Q: What does ωB97X-D3(BJ) give for gaseous TeBr2 (name: tellurium dibromide)?
A: The zero-point energy is 0.040 eV.

Q: What does ωB97X-D3(BJ) give for gaseous InCl2(NiPr2)⁻ (doublet, anion of: dichloro(diisopropylamido)indium)?
A: The zero-point energy is 5.343 eV.

Task: estimate the ωB97X-D3(BJ) result for gaseous FeH(CO)⁺ (quintet, cation of: carbonylhydridoiron).
Answer: zero-point energy 0.329 eV

Q: What does ωB97X-D3(BJ) give for gaseous RuCpEt(CO)2⁺ (doublet, cation of: dicarbonyl(cyclopentadienyl)(ethyl)ruthenium)?
A: The zero-point energy is 4.617 eV.

Task: estimate the ωB97X-D3(BJ) result for gaseous Al(iBu)⁺ (doublet, cation of: isobutylaluminium).
Answer: zero-point energy 3.281 eV

Q: What does ωB97X-D3(BJ) give for gaseous [InBr3]2 (name: indium tribromide dimer)?
A: The zero-point energy is 0.151 eV and the harmonic wavenumber of the highest-frequency mode is 311 cm^-1.

Task: estimate the ωB97X-D3(BJ) result for gaseous AsH2(NEt2)⁻ (doublet, anion of: (diethylamino)arsine) (remark: the ion is at best metastable).
Answer: zero-point energy 4.077 eV

Task: estimate the ωB97X-D3(BJ) result for gaseous AgCp (name: (cyclopentadienyl)silver).
Answer: zero-point energy 2.234 eV